Computed values

1. uncovered (111) face of iridium, surface Ir atom (bonded to 9 Ir, and to W of the adsorbate; 0.3 Å above the adsorbate-free surface's top heavy atom) beside the adsorbed product of the step WF5* → WF4* + F* (earlier: WF6 dissociates at its bond to F), coverage 0.98 per nm²: r2SCAN ΔSCF on r2SCAN+rVV10 geometries (remark: its lab check passed, but had no case like this; the product may have lower forms) core-level Ir 4f7/2 binding energy (from the Fermi level, calibrated to one measured line) 60.97 eV, core-level Ir 4f7/2 binding-energy shift (relative to the substrate's own line) 0.16 eV, initial-state part of the Ir 4f7/2 shift (relative to the substrate's own line) -0.21 eV, final-state (screening) part of the Ir 4f7/2 shift (relative to the substrate's own line) 0.37 eV